a 6-atom Sn cluster on Mo(110), with half a layer of O in threefold hollows (2×1) was studied in r2SCAN+rVV10 (remark: this method missed its lab check; reactions weren't searched for, so a lower one may exist), where its energy difference E(surface bonds broken) − E(lowest intact form) equals -1.86 eV. Within r2SCAN+rVV10, a 4-atom Nb cluster on α-cristobalite SiO2(101) with 4.9 F per nm² (remark: this method missed its lab check; reactions weren't searched for, so a lower one may exist) is found to have an energy difference E(surface bonds broken) − E(lowest intact form) of -1.34 eV. Within r2SCAN+rVV10, a cluster of 5 Zn atoms on Ru(0001) precovered with 0.25 ML of O at hcp sites in a (2×2) pattern (remark: the slab's magnetism may be an artefact; this method missed its lab check; reactions weren't searched for, so a lower one may exist) is found to have an energy difference E(surface bonds broken) − E(lowest intact form) of -0.74 eV. monolayer MoTe₂ with an adsorbed Mn_5 cluster was studied in r2SCAN+rVV10 (remark: this method missed its lab check; reactions weren't searched for, so a lower one may exist), where its energy difference E(surface bonds broken) − E(lowest intact form) equals -5.54 eV.